First-principles data

formula	system	theory	Hirshfeld charge on the Au atom [e]	least positive Hirshfeld charge on one methyl ligand [e]	most positive Hirshfeld charge on one methyl ligand [e]	Hirshfeld charge on the trimethylphosphine ligand [e]	Hirshfeld spin population on the Au atom	lowest Hirshfeld spin population on one methyl ligand
gaseous AuMe2(PMe3)	name: dimethyl(trimethylphosphine)gold	ωB97X-D3(BJ)	0.18	-0.26	-0.16	0.24	0.41	0.08